Ti$_2$FeCoAl$_8$ (I4/mmm) by PET-OMat-S (machine-learned potential) → bulk elastic modulus 118 GPa
Ni$_2$CuGa (P4/mmm), fixed Pt$_2$CuGa cell by DFT (PBEsol) → net magnetic moment μ 0.00 μB per atom
MgCdZn$_2$Te$_4$ (I$\bar{4}$) by DFT (PBEsol) → ε$_∞$ (isotropic average) 7.990, n$_∞$ (orientational average) 2.827
CaAl$_2$Se$_4$ (I$\bar{4}$) by DFT (PBEsol) → E$_f$ -1.14 eV/atom
B1 TlCl by PBE0 → calculated min. direct gap 3.648 eV [observed: TlCl (CsCl structure, Pm-3m): smallest direct gap 3.41 eV (4.2 K, X6+ to X6-)]
Ti$_3$W$_5$ (C2) by DFT (PBEsol) → average DOS within approximately ±0.2 eV of the Fermi level 0.941 states/eV per atom, Hill shear modulus 82.81 GPa, aggregate Young's modulus Y (VRH) 221.7 GPa, Poisson's ratio ν$_H$ in the Hill approximation 0.339, aggregate compressional wave velocity V$_P$ 4.903 km s⁻¹, transverse elastic wave velocity in the polycrystal 2.421 km s⁻¹
HHgOF (Pnma) by AM05 → E$_f$ -1.12 eV/atom
HfIrAuIn (F$\bar{4}$3m) by DFT (r2SCAN) → average DOS within approximately ±0.2 eV of the Fermi level 0.513 states/eV per atom, mean Fermi velocity ⟨v$_F$⟩ 5.772 10⁵ m/s, direction-averaged ω$_p$ 5.124 eV, product of resistivity and electron mean free path, averaged over directions 11.85 10⁻¹⁶ Ω m²
hexagonal Mg$_3$BN$_3$, ε$_{biax}$ = +0.75% in the (0001) plane by PET-MAD-S 1.6 (machine-learned potential) → elastic strain energy 0.865 meV/atom, half-trace of the in-plane stress tensor (compression negative) 1.481 GPa
Pb$_4$SeTe$_3$ (P4/mmm) by PET-OMAD-S (machine-learned potential) → mean atomic volume 32.3 A^3/atom
Zr$_3$Ni$_2$Ga (P4/mmm) by DFT (r2SCAN) → average DOS within approximately ±0.2 eV of the Fermi level 0.806 states/eV per atom, direction-averaged ω$_p$ 3.877 eV, intraband plasma frequency ω$_p$ (E ∥ ab) 4.156 eV, ω$_p$ ∥ c 3.247 eV, product of resistivity and electron mean free path, averaged over directions 12.75 10⁻¹⁶ Ω m², basal-plane ρλ 10.66 10⁻¹⁶ Ω m²
MnPdPt$_2$O$_6$ (Cmmm) by DFT (PBEsol) (remark: not the ground state) → E$_f$ -0.77 eV/atom
Ba$_3$S$_2$Se (P$\bar{3}$m1) by WC (remark: doubtful: it includes the strain energy of another functional's geometry) → E$_f$ -2.11 eV/atom
AgCuHgSiS4 (I-4) by DFT (PBEsol) → mean atomic volume 20.1 A^3/atom
Ca3BeN2O (P4/mmm) by DFT (PBEsol) → harmonic average of the effective mass of holes over crystal directions 0.697 m0, Hill shear modulus 49.72 GPa, aggregate Young's modulus Y (VRH) 127.7 GPa, elastic constant C$_{11}$ 189.8 GPa, elastic constant C$_{12}$ 45.58 GPa
CrIr$_3$ (Pm$\bar{3}$m), ε$_{biax}$ = +1.5% in the (110) plane by PBEsol+DMFT → calculated band gap E$_g$ 0.00 eV